Calculated properties

We ran r2SCAN+rVV10 on LiLaIn2Br6 in P21/c and found that its Br 4p orbital occupancy per atom is 5.4 and its occupied Br 4p band center relative to the valence band maximum is -2.24 eV. When Br4Cs2I2Pa in C2/m is calculated with r2SCAN+rVV10, the occupied I 5p band center relative to the valence band maximum is -2.69 eV, the Br 4p orbital occupancy per atom is 5.4 and the occupied Br 4p band center relative to the valence band maximum is -3.38 eV. When CaPtAu in Imma is calculated with r²SCAN, the G is 48.0 GPa, the Young's modulus is 127 GPa, the Poisson's coefficient ν is 0.32, the crystallographic density Dx is 12.1 g/cm3, the incompressibility K is 121 GPa and the elastic anisotropy index Aᵁ is 0.48. When Ga4Ru5Ti in P4/mmm is calculated with r²SCAN, the net magnetization is 0.0 μB/atom. We ran r²SCAN on As2Ca2Pt in C2/m and found that its mean Bader effective charge QB of Ca is 1.43 e, its mean Bader effective charge QB of Pt is -1.10 e and its mean Bader effective charge QB of As is -0.88 e. When AtBr7Nb3 in P3m1 is calculated with r2SCAN+rVV10, the Vzz(Nb) is -3.52 ×10²¹ V/m², the niobium electric field gradient (EFG) asymmetry parameter is 0.94, the magnitude of e²qQ/h at the Nb site is 27.2 MHz, the highest NQR transition frequency for Nb is 4.20 MHz, the Vzz(At) is 44.7 ×10²¹ V/m² and the astatine electric field gradient (EFG) asymmetry parameter is 0.00. When Mn2MoNPt in P4/mmm is calculated with r²SCAN, the mean Bader effective charge QB of Mo is 1.09 e, the mean Bader effective charge QB of Mn is 0.99 e, the mean Bader effective charge QB of Pt is -1.42 e and the mean Bader effective charge QB of N is -1.64 e. We ran r²SCAN on Ba2MgZn in P4/mmm and found that its average atomic basin volume of barium from Bader analysis is 34.4 Å³, its average atomic basin volume of magnesium from Bader analysis is 40.9 Å³ and its average atomic basin volume of zinc from Bader analysis is 41.9 Å³. We ran r²SCAN on Y3Au2Ga7 in Cmmm and found that its mean atomic volume is 20 Å^3/atom. When Ba3Nb6O26Si4 in P-62m is calculated with r²SCAN, the O 2p orbital occupancy per atom is 5.0 and the occupied O 2p band center relative to the valence band maximum is -2.31 eV. We ran r²SCAN on EuNaO8W2 in I-4 and found that its conduction-band effective mass is 34.00 m0. We ran r²SCAN on Sc3Ir2In3 in P-62m and found that its In 5p orbital occupancy per atom is 2.3 and its In 5p-band center vs. EF (occupied states) is -2.88 eV. We ran r²SCAN on MgPd4TiZn2 in P4/mmm and found that its electronic density of states at the Fermi level N(EF) is 0.51 per eV per atom. We ran r²SCAN on In2La9Mg in P4/mmm (remark: metallic, and in good metals electrons carry most of the heat) and found that its ratio of bulk to shear moduli (K/G) is 1.60, its speed of sound (longitudinal) is 3.13 km s⁻¹, its vt is 1.83 km s⁻¹, its average sound speed v_avg is 2.03 km s⁻¹, its ΘD is 188 K and its κph,min is 0.37 W/(m K). When ordered Hf2.5Zr0.5Zn2 in P4/mmm is calculated with r²SCAN, the optical reflectivity R at 450 nm is 55 %, the optical reflectivity R at 550 nm is 55 %, the optical reflectivity R at 633 nm is 55 % and the optical reflectivity R at 650 nm is 55 %. When NaPuRbS3 in P21/m is calculated with r2SCAN+rVV10, the 300 K effective density of valence-band states NV is 4.3e+19 cm⁻³, the E(VB) − E(VB−1) in the spin channel of the valence-band maximum is 0.02 eV and the E_VBM − E_VBM(opposite spin) is 0.59 eV.